Simulation summary

ordered ScIn0.5Al0.5O3 (Cm, no. 8) / DFT-r2SCAN (remark: doubtful: it includes the strain energy of another functional's geometry) / enthalpy of formation -3.1 eV/atom
D022 Al3Ti (I4/mmm, no. 139), Hg-on-Al substitution (HgAl) (site 2 of 2), 1 in every 27 substituted / DFT-PBEsol / substitutional energy 0.8 eV
ordered In0.25Ga0.75Sb (P-43m, no. 215) / PET-OMat-S+D3(BJ) (machine-learned potential) / cell volume per atom 30 Å^3/atom
CuPt-ordered GaP0.5As0.5 / DFT-r2SCAN / length of lattice vector a 3.930 Å / cell length c 19.26 Å / mass per unit volume 4.745 g/cm³ / average distance from each atom to its closest neighbor 2.384 Å / minimum nearest-neighbour distance 2.361 Å
ordered AlP0.5As0.5 (Pmn21, no. 31), (100)-oriented surface, 7.9 Å thick film / DFT (LDA) / theoretical smallest direct gap 1.200 eV
NbGeSb (P4/nmm, no. 129), As-on-Sb substitution (AsSb), 1 in every 8 substituted / DFT-PBEsol / D(E) averaged from about 0.4 eV below to about 0.4 eV above E_F 0.277 states/eV per atom
V3B4 (Immm, no. 71), (100)-oriented surface, 5.9 Å thick film / MACE-MPA-0 (machine-learned potential) / surface energy per unit area 3.7 J/m²
PtNiSi2 (Pmc21), (010) surface, 22.9 Å film / DFT (LDA) / D(E) averaged from about 0.2 eV below to about 0.2 eV above E_F 0.367 states/eV per atom